[PBEsol] NbCu [P63/mmc], (10-10) surface, 13.8 Å film: surface energy = 1.29 J/m2
[PBEsol] (11-20) MnFeNi surface [P3m1], 3.6 Å film (remark: doubtful): surface energy = 3.26 J/m2